{"compound": "reaction Si₂Cl₆* → SiCl₂SiCl₃* + Cl* on Ni-terminated δ-Ni₂Si(100) (axes b < a < c) precovered with 3.8 CO per nm²", "system": "1.05 nm² surface supercell", "method": "rev-vdW-DF2", "remark": "this method missed its lab check on clean surfaces' barriers; the layer rearranges into a higher form than its reference, and a lower one may exist; DFT didn't follow the whole path; it binds differently on the clean surface; the clean surface's value is doubtful", "transition-state energy relative to that on the clean surface, both referenced to the gas phase [eV]": 0.61}
{"compound": "reaction Rh(CH2CHCHCH2)(Cp)* → Rh(Cp)* + CH2CHCHCH2* on Rh(111) precovered with 5.7 NH per nm²", "system": "1.57 nm² surface supercell", "method": "RPBE//rev-vdW-DF2", "remark": "the barrier may be too high, as the path starts above the reactants' lowest state; the saddle has no imaginary mode on a rigid slab; DFT didn't follow the whole path; the clean surface's value is doubtful", "transition-state energy relative to that on the clean surface, both referenced to the gas phase [eV]": 2.47}
{"compound": "elementary step (CH₃)₃CNH₂* ⟶ CH₃C(CH₂)(CH₃)NH₂* + H* on an Ir(111) surface precovered with hexafluoroacetylacetonate at 1.9 nm⁻²", "system": "1.61 nm² cell, hfac: hexafluoroacetylacetonate", "method": "optB88-vdW//rev-vdW-DF2", "remark": "the same calculation in rev-vdW-DF2 missed its lab check on clean surfaces' barriers; the clean surface's cell may differ in width", "transition-state energy relative to that on the clean surface, both referenced to the gas phase [eV]": -0.52}
{"compound": "dissociation of adsorbed Al(CH₃)₂Cl into Al(CH₃)₂* and Cl* on Al-terminated Al₃Ta(110) bearing 3.6 N(CH₃)₂ per nm²", "system": "1.4 nm² surface supercell", "method": "optB88-vdW//rev-vdW-DF2", "remark": "the same calculation in rev-vdW-DF2 missed its lab check on clean surfaces' barriers; the layer rearranges into a higher form than its reference, and a lower one may exist; the clean surface's value is doubtful", "transition-state energy relative to that on the clean surface, both referenced to the gas phase [eV]": 0.70}
{"compound": "step Ru(acac)2(CO)₂* → Ru(acac)(CO)₂* + acac* on an Ru(0001) slab carrying 5.0 preadsorbed CH₃ per nm²", "system": "1.59 nm² cell, acac: acetylacetonate", "method": "optB88-vdW//rev-vdW-DF2", "remark": "the same calculation in rev-vdW-DF2 missed its lab check on clean surfaces' barriers; the clean surface's value is doubtful", "transition-state energy relative to that on the clean surface, both referenced to the gas phase [eV]": 1.68}
{"compound": "reaction Ru(acac)2* → Ru(acac)* + acac* on Al-terminated RuAl(100) precovered with 7.4 Al per nm²", "system": "1.61 nm² cell, acac: acetylacetonate", "method": "rev-vdW-DF2", "remark": "this method missed its lab check on clean surfaces' barriers; the clean surface was searched harder than the layer; it binds differently on the clean surface; the clean surface's cell may differ in width", "transition-state energy relative to that on the clean surface, both referenced to the gas phase [eV]": -0.51}
{"compound": "surface reaction SiH₂I₂_ad → SiHI₂_ad + H_ad on Si-terminated TaSi₂(101̄2) in the presence of 6.5 coadsorbed I per nm²", "system": "1.53 nm² surface supercell", "method": "RPBE//rev-vdW-DF2", "remark": "the barrier may be far too high, as the path may not begin at the reactant's lowest pose; the surface itself rearranges; the search may have missed a lower arrangement of the layer; a lower path, on which other bonds change too, may exist; it binds differently on the clean surface; the clean surface's value is doubtful", "transition-state energy relative to that on the clean surface, both referenced to the gas phase [eV]": 3.61}
{"compound": "surface reaction SiHCl₃_ad → SiCl₃_ad + H_ad on Si-terminated NbSi₂(101̄2) in the presence of 5.2 coadsorbed I per nm²", "system": "1.53 nm² surface supercell", "method": "rev-vdW-DF2", "remark": "this method missed its lab check on clean surfaces' barriers; the clean surface's value is doubtful; it binds differently on the clean surface", "transition-state energy relative to that on the clean surface, both referenced to the gas phase [eV]": 0.63}
{"compound": "reaction AlH3(N(CH3)3)* → AlH2(N(CH3)3)* + H* on Al/Ir-terminated IrAl(110) precovered with 6.8 Cl per nm²", "system": "1.02 nm² surface supercell", "method": "r2SCAN+rVV10//rev-vdW-DF2", "remark": "the same calculation in rev-vdW-DF2 missed its lab check on clean surfaces' barriers; the saddle has no imaginary mode on a rigid slab", "transition-state energy relative to that on the clean surface, both referenced to the gas phase [eV]": 0.45}
{"compound": "the reaction TiF4* → TiF3* + F* on Al-terminated γ-TiAl(110) precovered with 8.8 CH3 per nm²", "system": "1.37 nm² cell", "method": "RPBE//rev-vdW-DF2", "remark": "the layer has a lower arrangement that the search missed; the barrier may be too high, as the path starts above the reactants' lowest state; the surface itself rearranges; the layer rearranges into a higher form than its reference, and a lower one may exist; the search may have missed a lower arrangement of the layer; may include a further rebuilding of the surface; the layer is metastable", "transition-state energy relative to that on the clean surface, both referenced to the gas phase [eV]": 2.31}
{"compound": "SiHCl₃* dissociation into SiCl₃* and H* on the Si-terminated (112) surface of tetragonal WSi₂ with 8.0 preadsorbed Cl atoms per nm²", "system": "1.24 nm² surface supercell", "method": "rev-vdW-DF2", "remark": "this method missed its lab check on clean surfaces' barriers; the surface itself rearranges; counts from the reactant's rearranged layer; the top may be too high, as its layer is in a higher form than the reactant's; may include a further rebuilding of the surface; it binds differently on the clean surface", "transition-state energy relative to that on the clean surface, both referenced to the gas phase [eV]": 2.49}
{"compound": "reaction Ti(N(CH3)2)2Cl2* → Ti(N(CH3)2)Cl2* + N(CH3)2* on Si-terminated C54-TiSi2(111) precovered with 13.9 H per nm²", "system": "1.36 nm² surface supercell", "method": "rev-vdW-DF2", "remark": "this method missed its lab check on clean surfaces' barriers; the surface itself rearranges; the layer rearranges into a higher form than its reference, and a lower one may exist; may include a further rebuilding of the surface; getting through the layer probably has a higher barrier; it binds differently on the clean surface", "transition-state energy relative to that on the clean surface, both referenced to the gas phase [eV]": 1.06}
{"compound": "reaction Ni(dmap)2* → Ni(CH3N(CH3)CH2C(CH3)O)(dmap)* + H* on Ni/Si-terminated NiSi(111) precovered with 2.6 H per nm²", "system": "1.54 nm² cell, dmap: 1-dimethylamino-2-propoxide", "method": "RPBE//rev-vdW-DF2", "remark": "the layer rearranges into a higher form than its reference, and a lower one may exist; the clean surface was searched harder than the layer", "transition-state energy relative to that on the clean surface, both referenced to the gas phase [eV]": 0.79}
{"compound": "the reaction ScCp2Cl* → ScCpCl* + (Cp)* on Al/Sc-terminated Al3Sc(111) precovered with 10.3 H per nm²", "system": "2.03 nm² cell", "method": "r2SCAN+rVV10//rev-vdW-DF2", "remark": "the same calculation in rev-vdW-DF2 missed its lab check on clean surfaces' barriers; DFT didn't follow the whole path; the clean surface's value is doubtful; it binds differently on the clean surface", "transition-state energy relative to that on the clean surface, both referenced to the gas phase [eV]": 1.14}
{"compound": "the reaction N2O* → NO* + N* on Mo(110) precovered with 2.3 (Cp) per nm²", "system": "1.75 nm² cell", "method": "optB88-vdW//rev-vdW-DF2", "remark": "the same calculation in rev-vdW-DF2 missed its lab check on clean surfaces' barriers; the clean surface's cell may differ in width; the clean surface's value is doubtful", "transition-state energy relative to that on the clean surface, both referenced to the gas phase [eV]": -0.45}
{"compound": "reaction Ti(N(CH3)2)2Cl2* → Ti(N(CH3)2)Cl2* + N(CH3)2* on Al-terminated Al3Ti(110) precovered with 8.6 Cl per nm²", "system": "1.4 nm² surface supercell", "method": "r2SCAN+rVV10//rev-vdW-DF2", "remark": "the same calculation in rev-vdW-DF2 missed its lab check on clean surfaces' barriers; the surface itself rearranges; may include the slab's own magnetism; the program warned about an electronic state; may include a further rebuilding of the surface; the layer is metastable; only an estimate, as no saddle converged; it binds differently on the clean surface", "transition-state energy relative to that on the clean surface, both referenced to the gas phase [eV]": 4.24}
{"compound": "reaction SiH4* → SiH3* + H* on Si-terminated PtSi(011) (axes b < a < c) precovered with 3.8 CH2CHCH2 per nm²", "system": "1.58 nm² surface supercell", "method": "RPBE//rev-vdW-DF2", "remark": "the barrier may be too low, as DFT didn't follow the whole path; it binds differently on the clean surface", "transition-state energy relative to that on the clean surface, both referenced to the gas phase [eV]": 0.63}
{"compound": "surface reaction SiH₃N(CH₃)₂(a) → N(CH₃)₂(a) + SiH₃(a) on Si-terminated Mo₃Si(110) with O preadsorbed at 16.3 atoms nm⁻²", "system": "1.35 nm² surface supercell", "method": "rev-vdW-DF2", "remark": "this method missed its lab check on clean surfaces' barriers; the barrier may be too high, as the path starts above the reactants' lowest state; the surface itself rearranges; counts from the reactant's rearranged layer; the top may be too high, as its layer is in a higher form than the reactant's; the search may have missed a lower arrangement of the layer; may include a further rebuilding of the surface; it binds differently on the clean surface", "transition-state energy relative to that on the clean surface, both referenced to the gas phase [eV]": 0.93}
{"compound": "reaction Cu(dmap)2* → Cu(dmap)* + dmap* on Al-terminated θ-CuAl2(001) precovered with 5.5 C2H5 per nm²", "system": "1.83 nm² cell, dmap: 1-dimethylamino-2-propoxide", "method": "optB88-vdW//rev-vdW-DF2", "remark": "the same calculation in rev-vdW-DF2 missed its lab check on clean surfaces' barriers; the surface itself rearranges; the layer rearranges into a higher form than its reference, and a lower one may exist; the clean surface was searched harder than the layer; the clean surface's value is doubtful", "transition-state energy relative to that on the clean surface, both referenced to the gas phase [eV]": 4.11}
{"compound": "reaction IrCl(CO)3* → Ir(CO)3* + Cl* on Si-terminated IrSi(011) (axes b < a < c) precovered with 7.6 CH3 per nm²", "system": "1.57 nm² surface supercell", "method": "RPBE//rev-vdW-DF2", "remark": "the saddle has no imaginary mode on a rigid slab; the surface itself rearranges; the layer rearranges into a higher form than its reference, and a lower one may exist; it binds differently on the clean surface", "transition-state energy relative to that on the clean surface, both referenced to the gas phase [eV]": 4.46}
{"compound": "reaction SiH2Cl2* → SiHCl2* + H* on Si-terminated CoSi2(111) precovered with 2.7 Me-amd per nm²", "system": "1.49 nm² cell, Me-amd: N,N'-dimethylacetamidinate", "method": "rev-vdW-DF2", "remark": "this method missed its lab check on clean surfaces' barriers; the layer has a lower arrangement that the search missed; the clean surface's cell may differ in width; the clean surface's value is doubtful; it binds differently on the clean surface", "transition-state energy relative to that on the clean surface, both referenced to the gas phase [eV]": -0.61}
{"compound": "reaction NiCp(NO)* → Ni(Cp)* + NO* on Si-terminated NiSi2(111) precovered with 15.6 Ni per nm²", "system": "1.15 nm² surface supercell", "method": "RPBE//rev-vdW-DF2", "remark": "it binds differently on the clean surface", "transition-state energy relative to that on the clean surface, both referenced to the gas phase [eV]": -0.31}